Computed values

r2SCAN+rVV10 gives defect chalcopyrite HgGa2Te4 [I-4] a calculated energy band gap of 1.1 eV.

DFT-r2SCAN gives Co2ZrIn [Fm-3m] a calculated energy band gap of 0.0 eV.

DFT-r2SCAN predicts that Nb₃Bi [Pm3̄n] has a calculated energy band gap of 0.0 eV. In the lab, Nb3Bi (Pm-3n) shows a band gap of 0 eV (A15, a metal, no gap).

DD-r2SCANH predicts that Ca₄MgSi₂N₆ [C2/m] has a calculated energy band gap of 4.3 eV.

G0W0 with spin-orbit coupling gives ordered CsI₂.₅Br₀.₅ [R3m] a calculated energy band gap of 3.3 eV.

DFT-r2SCAN predicts that Sc₂TlC [R3̄m] has a calculated energy band gap of 0.0 eV.

DFT-HSE06 predicts that TbCrSe₃ [Pnma] (remark: 4f levels left out) has a calculated energy band gap of 0.7 eV.

DFT-HSE06 predicts that Ca₄Ti₃GeO₁₂ [P2₁/c] has a calculated energy band gap of 4.3 eV.

r2SCAN+rVV10 gives AgAl₂SbTe₂ [I4̄m2] a calculated energy band gap of 1.0 eV.

DFT-HSE06 predicts that NO2ClF2 [P1] has a calculated energy band gap of 4.2 eV.

DFT-HSE06 predicts that KPd₂S₃ [R3̄m] has a calculated energy band gap of 1.8 eV.

DFT-HSE06 gives BaPb [Cmcm] a calculated energy band gap of 0.0 eV.

DFT-HSE06 gives PbYO₂Cl [I4mm] a calculated energy band gap of 4.2 eV.

DFT-r2SCAN gives LaNiCdH₂ [P6₃/mmc] a calculated energy band gap of 0.0 eV.

DD-r2SCANH with spin-orbit coupling predicts that Cs₂AlBS₄ [C2] has a calculated energy band gap of 5.6 eV.

G0W0 with spin-orbit coupling gives ordered TlI₁.₅Br₀.₅ [P4/nmm] a calculated energy band gap of 2.5 eV.

HSE06+D3 gives ordered ZrSe₁.₅S₁.₅ [Pm] a calculated energy band gap of 1.1 eV.

DFT-HSE06 predicts that RbN4Br [P4/mmm] has a calculated energy band gap of 3.9 eV.

DFT-r2SCAN gives BiThN [P4/nmm] a calculated energy band gap of 0.0 eV.

DFT-HSE06 gives BaGaO(BO₃) [P3] a calculated energy band gap of 5.0 eV.

DFT-HSE06 gives NaBiNb2O7 [P212121] a calculated energy band gap of 4.0 eV.

DFT-r2SCAN gives RbSb(BF₄)F₃ [P2₁] a calculated energy band gap of 6.2 eV.

DFT-PBE predicts that Pt₂BeZn [P4/mmm] has a calculated energy band gap of 0.0 eV.

DFT-HSE06 predicts that GaBiPo [R3̄m] has a calculated energy band gap of 0.0 eV.

DFT-HSE06 predicts that CsGaCl4 [Pnma] has a calculated energy band gap of 6.2 eV.

GW (G₀W₀@r2SCAN) predicts that SnGeO₃ [R3̄] (start: r²SCAN) has a calculated energy band gap of 3.5 eV.

DFT-r2SCAN gives K₄CO₄ [I4̄] a calculated energy band gap of 2.6 eV.

DFT-HSE06 gives AgTaO3 [R-3c] a calculated energy band gap of 3.4 eV.

r2SCAN+D4 predicts that ScPoBr [Pmmn] has a calculated energy band gap of 0.4 eV.

DFT-HSE06 predicts that TbPO₄ [Cmcm] (remark: 4f levels left out) has a calculated energy band gap of 8.0 eV.

DFT-HSE06 predicts that Rb₂NaYI₆ [Fm3̄m] has a calculated energy band gap of 4.1 eV.

DFT-HSE06 gives PbUO2F4 [P-3m1] a calculated energy band gap of 1.8 eV.